Computed values

Q: What does DFT-PBEsol give for the open [11-2] step on the (111) surface of cubic nickel (space group #225) (11-fold coordinated Ni atom (neighbors within 2.94 Å) on the stepped (465) surface with 12.2 Å wide terraces and unreconstructed single-layer steps)?
A: The outward displacement from the bulk position normal to the vicinal surface is 0.04 angstrom, the average bond length change relative to bulk is -0.1 %, the centroid of the occupied d-projected DOS with respect to EF is -2.01 eV and the local magnetic moment is 0.64 μB.